Calculated properties

crystal	system	theory	remark	result
4H-SiC	S-for-Si substitution (S<sub>Si</sub>), 4H polytype, charge -2, on the Si site with 4 C at 1.88 to 1.89 Å, atom: C with 3 Si at 1.84 to 1.91 Å and 1 S at 1.86 Å, 1.9 Å from the defect	r2SCAN ΔSCF	such values missed their lab check	carbon 1s core-electron binding energy minus its value at the same site in the defect-free lattice -0.46 eV; C 1s core-level shift with respect to the site-averaged pristine bulk value -0.49 eV; initial-state contribution to the C 1s core-level shift relative to the same site in the perfect crystal -0.08 eV; screening contribution to the C 1s binding-energy shift with respect to the corresponding site in the pristine crystal -0.38 eV
Ru(0001) (clean surface)	C atom (bonded to 3 H and N; one of 2 alike) of intact adsorbed HNMe2, θ = 0.99 nm⁻²	RPBE ΔSCF on r2SCAN+rVV10 geometries	not checked against measurements	core-level C 1s binding-energy shift (relative to C bonded to 3 H and N in gaseous HNMe2, after adding the adsorbate-free surface's work function) -0.94 eV
TaN(100) (cubic, clean, distorted)	C atom (in C3H10NSi; bonded to 3 H and Si; one of 2 alike) of reacted SiMe3(NHSiMe3) (split into C3H10NSi (on Ta) and C3H9Si (on Ta)), θ = 0.65 nm⁻²	r2SCAN ΔSCF on r2SCAN+rVV10 geometries	not checked against measurements; the thin slab distorts; the surface is metastable, as it has a lower form; the slab is probably too thin, so it may be 0.4 eV off; other products may be lower; the hole is probably overscreened in this small cell; a charge-transfer final state, so the main line may lie higher	core-level C 1s binding-energy shift (relative to C bonded to 3 H and Si in gaseous SiMe3(NHSiMe3), after adding the adsorbate-free surface's work function) -1.06 eV; final-state (screening) part of the C 1s shift (relative to C bonded to 3 H and Si in gaseous SiMe3(NHSiMe3), after adding the adsorbate-free surface's work function) -1.22 eV
bare amorphous InGaZnO4	C atom (bonded to 2 H, N and C) of intact adsorbed (3-dimethylaminopropyl)dimethylindium, coverage 0.86 per nm²	PBEsol ΔSCF on r2SCAN+rVV10 geometries	not checked against measurements; one small patch, and a learned potential made the glass; partly dissociated, with a bond stretched by over 18%; at best metastable, as a reacted form is lower	core-level C 1s binding-energy shift (relative to C bonded to 2 H, N and C in gaseous InMe2(dmp)) 0.81 eV
(OH + H)/Si(100)-(2×1) (one pair per dimer, all OH on one side of the row)	C atom (in a molecule with no bond to the surface; bonded to 3 H and C) of intact adsorbed acetic acid, θ = 0.85 nm⁻²	PBEsol ΔSCF on r2SCAN+rVV10 geometries	not checked against measurements; at best metastable, as a reacted form is lower	ΔE<sub>B</sub>(C 1s) relative to C coordinated by 3 H and one C in AcOH gas -1.43 eV
bare monoclinic HfO2(001)	C atom (bonded to 2 H, O and C) of intact adsorbed EtOH, coverage 0.95 per nm²	r2SCAN ΔSCF on r2SCAN+rVV10 geometries	not checked against measurements; the surface is metastable, as it has a lower form; at best metastable, as a reacted form is lower	core-level C 1s binding-energy shift (relative to C bonded to 2 H, O and C in gaseous EtOH) 0.25 eV; initial-state part of the C 1s shift (relative to C bonded to 2 H, O and C in gaseous EtOH) 1.59 eV; final-state (screening) part of the C 1s shift (relative to C bonded to 2 H, O and C in gaseous EtOH) -1.34 eV
Mo(110) (clean surface)	C atom (bonded to H and 2 C, and to Mo of the surface) of intact adsorbed (benzene)(1,3-cyclohexadiene)ruthenium, θ = 0.89 nm⁻²	PBEsol ΔSCF on r2SCAN+rVV10 geometries	not checked against measurements; partly dissociated, with a bond stretched by over 18%	core-level C 1s binding-energy shift (relative to C bonded to H, 2 C and Ru in gaseous Ru(C6H6)(chd), 1.42, 1.42 and 2.21 Å from its heavy neighbours, after adding the adsorbate-free surface's work function) -1.94 eV
Ir(111), with a quarter layer of O in fcc hollows (2×2)	C atom (bonded to H and 2 C, and to Ir of the surface) of intact adsorbed hexafluoroacetylacetone (enol), coverage 0.98 per nm²	RPBE ΔSCF on r2SCAN+rVV10 geometries	not checked against measurements; a bond of the surface opens	core-level C 1s binding-energy shift (relative to C bonded to H and 2 C in gaseous Hhfac, after adding the adsorbate-free surface's work function) -2.07 eV